Task: estimate the HSE03 result for a neutral Zn vacancy (V_Zn) in ZnSiO₃ in C2/m (30 atoms/cell).
Answer: computed largest gap near E_F 3.652 eV, computed highest occupied to lowest unoccupied eigenvalue gap 0.000 eV, M_tot per cell 2 μB and maximum site-projected spin moment 0.460 μB

Q: What does revPBE+D3(BJ) give for SnC in P3m1?
A: The computed largest gap near E_F is 0.858 eV and the computed highest occupied to lowest unoccupied eigenvalue gap is 0.858 eV.